{"formula": "wurtzite GaN", "sg": "P6₃mc, #186", "case": "P–vacancy defect pair (P_N–V_N), charge +1, C1 symmetry, local vibrational mode: the 2nd highest of 3, in a phonon gap", "xc": "RPBE at r²SCAN's lattice", "remark": "its lab check passed, but had no case like this", "mode frequency (harmonic) [cm^-1]": 470}
{"formula": "bare Ru(0001)", "case": "band of the C-H stretch of CH3 bonded to N (the higher in wavenumber of 2 such; 2 modes per cell) at the reacting site before the step NMe2* → NMe* + CH3* (earlier: NMe2 is adsorbed alone), 1.0 nm² cell", "xc": "DFT-PBEsol", "remark": "such values missed their lab check in r2SCAN+rVV10", "intensity-weighted mean harmonic frequency [cm^-1]": 2912}
{"formula": "bare Mo(110)", "case": "band of the in-plane vibration of H bonded to three Mo (mixed with the up-and-down vibration of H bonded to three Mo; the lower in wavenumber of 2 such; one mode per cell) at the reacting site before the step Et* + H* → C2H6 (earlier: C2H6 dissociates at a bond to H), 1.1 nm² cell", "xc": "r²SCAN+rVV10", "remark": "such values missed their lab check in r2SCAN+rVV10", "harmonic normal-mode frequency [cm^-1]": 831, "harmonic frequency with H replaced by D [cm^-1]": 589}
{"formula": "c-In₂O₃", "case": "Al–N defect pair (Al_In–N_O), charge +2, C1 symmetry, local vibrational mode: the 3rd highest of 3 found about its light atoms, in a phonon gap", "xc": "DFT-r2SCAN", "remark": "its lab check passed, but had no case like this", "mode frequency (harmonic) [cm^-1]": 277, "localised-mode wavenumber in the harmonic approximation for ¹⁵N rather than ¹⁴N on the defect's N site [cm^-1]": 276}
{"formula": "ordered Hf₀.₅Zr₀.₅O₂", "sg": "Pc, #7", "case": "Ti–H defect pair (Ti_Hf–Hᵢ), polar orthorhombic phase, Hf and Zr in alternate (001) planes, charge -3, C1 symmetry, local vibrational mode: the highest of 3", "xc": "HSE06 at r²SCAN's lattice", "mode frequency (harmonic) [cm^-1]": 1538}
{"formula": "Si(111), with one H on each top Si atom", "case": "band of the torsion of CH3 bonded to N (mixed with the Hf-N stretch of N bonded to two C and Hf; torsion of CH3 bonded to C; one mode per cell) at the reacting site after the step Si-H* + Hf(NEtMe)4 → Si-Hf(NEtMe)3* + HNEtMe, 1.2 nm² cell", "xc": "DFT-PBEsol", "remark": "the product may have lower forms", "harmonic normal-mode frequency [cm^-1]": 287}
{"formula": "beta-Ga₂O₃", "sg": "C2/m, #12", "case": "C–Ge defect pair (C_O–Ge_Ga), charge 0, at a 3-fold site of O and a 4-fold site of Ga, C1 symmetry, local vibrational mode: the 2nd highest of 2", "xc": "DFT-r2SCAN", "remark": "its lab check passed, but had no case like this; may lie within the host's longitudinal optical band", "mode frequency (harmonic) [cm^-1]": 855, "harmonic frequency with ¹³C substituted for ¹²C at the defect C atom [cm^-1]": 825}
{"formula": "adsorbate-free (-111) face of monoclinic-phase HfO₂", "case": "band of the Hf-Cl stretch of Cl bonded to Hf (one mode per cell) at the reacting site after the step MoCl5 → MoCl4* + Cl*, cell covering 1.3 square nanometres", "xc": "DFT-PBEsol", "remark": "such values missed their lab check in r2SCAN+rVV10; the product may have lower forms; less sure, as it couples to atoms that were held", "harmonic normal-mode frequency [cm^-1]": 330}
{"formula": "clean (110) surface of copper", "case": "band of the antisymmetric deformation of CH3 bonded to N (4 modes per cell) at the reacting site after the step SiMe3(NMe2) → SiMe3* + NMe2*, cell covering 1.1 square nanometres", "xc": "DFT-PBEsol", "remark": "such values missed their lab check in r2SCAN+rVV10; the product may have lower forms", "intensity-weighted mean harmonic frequency [cm^-1]": 1418}
{"formula": "MgO", "sg": "Fm-3m, #225", "case": "B–Ga defect pair (B_Mg–Ga_Mg), charge +2, Cs symmetry, local vibrational mode: the 3rd highest of 4, mostly of atoms other than the defect's B", "xc": "PBEsol at r²SCAN's lattice", "remark": "its lab check passed, but had no case like this", "mode frequency (harmonic) [cm^-1]": 841}
{"formula": "hydroxylated α-Al₂O₃(0001) with a bridging OH density of 15.3 nm⁻²", "case": "band of the C-C stretch of CH3 bonded to C (one mode per cell) at the reacting site after the step O-SiMe3* + ZnEt2 → O-ZnEt* + SiMe3Et (earlier: SiMe3(NMe2) binds at O-H and loses NMe2 as HNMe2), cell covering 1.4 square nanometres", "xc": "rev-vdW-DF2", "remark": "such values missed their lab check in r2SCAN+rVV10; the product may have lower forms", "harmonic normal-mode frequency [cm^-1]": 987}
{"formula": "bare W(110)", "case": "band of the C-C stretch of CH bonded to two C and W (mixed with the bend of CH bonded to two C and two W; bend of CH bonded to two C and W; the highest in wavenumber of 3 such; one mode per cell) at the reacting site after the step aniline → NHPh* + H* (aniline dissociates at a bond to H), 1.1 nm² cell", "xc": "r²SCAN+rVV10", "remark": "such values missed their lab check in r2SCAN+rVV10; the product may have lower forms", "harmonic normal-mode frequency [cm^-1]": 1400, "harmonic frequency with H replaced by D [cm^-1]": 1353}
{"formula": "α-cristobalite SiO2(101) with 4.9 single silanols per nm²", "case": "band of the C-C stretch of CH bonded to two C and Ru (mixed with the bend of CH bonded to two C and Ru; scissor of CH2 bonded to C and Ru; one mode per cell) at the reacting site after the step O-H* + Ru(EtCp)(dmpd) → O-Ru(dmpd)* + EtCpH (dmpd = 2,4-dimethylpentadienyl), 1.6 nm² cell", "xc": "DFT-PBEsol", "remark": "such values missed their lab check in r2SCAN+rVV10; the product may have lower forms", "harmonic normal-mode frequency [cm^-1]": 1482}
{"formula": "molybdenite (MoS₂)", "sg": "P6₃/mmc, #194", "case": "vacancy–H defect pair (V_S–Hᵢ), 2H polytype, at the measured lattice, charge -1, C3v symmetry, local vibrational mode: the highest of 2", "xc": "DFT-r2SCAN", "mode frequency (harmonic) [cm^-1]": 1119, "harmonic LVM frequency ω after D-for-H substitution at the defect [cm^-1]": 794}
{"formula": "amorphous InGaZnO₄ with a surface OH density of 6.9 nm⁻²", "case": "band of the bend of OH bonded to Ga (the higher in wavenumber of 2 such; one mode per cell) at the reacting site after the step O-ZrCl3* + H2O → O-ZrCl2(OH)* + HCl (earlier: ZrCl4 binds at O-H and loses Cl as HCl), cell covering 1.2 square nanometres", "xc": "DFT-PBEsol", "remark": "such values missed their lab check in r2SCAN+rVV10; one small patch, and a learned potential made the glass; other bonds also changed, which the equation doesn't show; the product may have lower forms", "harmonic normal-mode frequency [cm^-1]": 1025}
{"formula": "zinc-blende AlAs", "sg": "F-43m, #216", "case": "C–vacancy defect pair (C_As–V_As), charge 0, Cs symmetry, local vibrational mode: the 6th highest of 11 found about its light atoms, mostly of atoms other than the defect's C, in a phonon gap", "xc": "DFT-r2SCAN", "remark": "its lab check passed, but had no case like this; the defect has a further local mode, which wasn't calculated", "mode frequency (harmonic) [cm^-1]": 305}
{"formula": "rhombohedral LaAlO₃", "case": "Sr–H defect pair (Sr_La–Hᵢ), charge 0, C1 symmetry, local vibrational mode: the highest of 3, mainly a stretch of O-H", "xc": "PBEsol at r²SCAN's lattice", "remark": "rough, as the stretch pulls hard on its neighbours", "mode frequency (harmonic) [cm^-1]": 2968}
{"formula": "hydroxylated hexagonal La2O3(0001), with 10.0 OH per nm²", "case": "gain peak (mostly the O-H stretch of weakly hydrogen-bonded OH bonded to three La) in the infrared difference spectrum (after less before, reacting groups only, field normal to the surface, 20 cm-1 line width) of the step O-HfCl3* + H2O → O-HfCl2(OH)* + HCl (earlier: HfCl4 binds at O-H and loses Cl as HCl), 1.2 nm² cell", "xc": "r²SCAN+rVV10", "remark": "such values missed their lab check in r2SCAN+rVV10; one of several forms of this termination; the product may have lower forms", "harmonic normal-mode frequency [cm^-1]": 3656}
{"formula": "β-Si₃N₄(0001) with 6.0 NH₂/nm² and 6.0 NH/nm²", "case": "band of the C-H stretch of CH3 bonded to N (mixed with the symmetric C-H stretch of CH3 bonded to N; the lower in wavenumber of 2 such; one mode per cell) at the reacting site before the step N-Hf(NH2)(NMe2)2* + NH3 → N-Hf(NH2)2(NMe2)* + HNMe2 (earlier: Hf(NMe2)4 binds at N-H and loses NMe2 as HNMe2, then NH3 replaces the grafted group's NMe2 with NH2, releasing HNMe2), cell covering 1.5 square nanometres", "xc": "r²SCAN+rVV10", "remark": "such values missed their lab check in r2SCAN+rVV10", "harmonic normal-mode frequency [cm^-1]": 2893, "anharmonic vibrational frequency in the Morse approximation [cm^-1]": 2765, "harmonic frequency with H replaced by D [cm^-1]": 2081}
{"formula": "OH/H-terminated GaAs(110) (one OH on each surface Ga, one H on each surface As)", "case": "band of the umbrella of CH3 bonded to Si (3 modes per cell) at the reacting site after the step O-H* + SiMe3(NMe2) → O-SiMe3* + HNMe2, cell covering 1.4 square nanometres", "xc": "r²SCAN+rVV10", "remark": "the product may have lower forms", "intensity-weighted mean harmonic frequency [cm^-1]": 1255, "harmonic frequency with H replaced by D [cm^-1]": 1001}
{"formula": "OH/H-terminated AlN(10-10) (one OH on each surface Al, one H on each surface N)", "case": "band of the O-H stretch of OH bonded to Al (one mode per cell) at the reacting site after the step O-H* + MoO2Cl2 → O-MoO2Cl* + HCl, cell covering 0.9 square nanometres", "xc": "DFT-PBEsol", "remark": "the product may have lower forms", "harmonic normal-mode frequency [cm^-1]": 3725}
{"formula": "H-terminated Si₀.₅Ge₀.₅(100)-(2×1) (one H per dimer atom)", "case": "band of the scissor of CH2 bonded to C and N (mixed with the antisymmetric deformation of CH3 bonded to C; 2 modes per cell) at the reacting site after the step Si-H* + Hf(NEtMe)4 → Si-Hf(NEtMe)3* + HNEtMe, cell covering 1.2 square nanometres", "xc": "r²SCAN+rVV10", "remark": "one random arrangement of the alloy; the product may have lower forms", "intensity-weighted mean harmonic frequency [cm^-1]": 1457, "harmonic frequency with H replaced by D [cm^-1]": 1054}
{"formula": "cubic CdTe", "case": "P–P defect pair (P_Te–P_Te), charge +1, C2v symmetry, local vibrational mode: the highest of 5, shared by the defect's P and P", "xc": "DFT-r2SCAN", "mode frequency (harmonic) [cm^-1]": 467, "harmonic wavenumber for a supercell of 64 lattice sites with single-k-point sampling [cm^-1]": 465}
{"formula": "zinc-blende GaP", "sg": "F-43m, #216", "case": "Si–vacancy defect pair (Si_Ga–V_Ga), charge -2, Cs symmetry, local vibrational mode: the highest of 4, mainly a stretch of P-Si", "xc": "HSE06 at r²SCAN's lattice", "harmonic wavenumber for a supercell of 64 lattice sites with single-k-point sampling [cm^-1]": 494}
{"formula": "zinc-blende ZnSe", "case": "H interstitial (Hᵢ), charge -1, C2v symmetry, local vibrational mode: the 3rd highest of 3, a bend or wag of H across its bonds to Zn and Zn", "xc": "HSE06 at r²SCAN's lattice", "remark": "the structure may be metastable in r2SCAN", "harmonic wavenumber for a supercell of 64 lattice sites with single-k-point sampling [cm^-1]": 750}
{"formula": "clean (111) surface of iridium", "case": "band of the Ir-H stretch of IrH bonded to 9 Ir and Si (one mode per cell) at the reacting site before the step SiH3* → SiH2* + H* (earlier: SiH4 dissociates at its bond to H), cell covering 1.0 square nanometres", "xc": "r²SCAN+rVV10", "remark": "such values missed their lab check in r2SCAN+rVV10; one H had left the Si atom beforehand, which the equation doesn't show", "harmonic normal-mode frequency [cm^-1]": 2108, "anharmonic vibrational frequency in the Morse approximation [cm^-1]": 2029, "harmonic frequency with H replaced by D [cm^-1]": 1494}
{"formula": "HfSiO4", "sg": "I41/amd", "case": "B on Si's site next to La on Hf's site, charge -1, Cs symmetry, local vibrational mode: the highest of 2, in a phonon gap", "xc": "PBEsol at r²SCAN's lattice", "remark": "its lab check passed, but had no case like this", "mode frequency (harmonic) [cm^-1]": 769}
{"formula": "cubic BAs", "case": "C–C defect pair (C_As–C_As), charge 0, Cs symmetry, local vibrational mode: the 5th highest of 12 found about its light atoms, mainly a stretch of B-C, in a phonon gap", "xc": "DFT-r2SCAN", "remark": "its lab check passed, but had no case like this; the structure may be metastable in r2SCAN; a nearby empty level may soften the modes too much; further local modes may be missing", "mode frequency (harmonic) [cm^-1]": 520, "harmonic wavenumber for ¹²C → ¹³C isotopic substitution at both C sites of the defect [cm^-1]": 517, "harmonic vibrational wavenumber after ¹¹B → ¹⁰B isotope substitution at a site 1.81 Å from the C of the defect [cm^-1]": 538}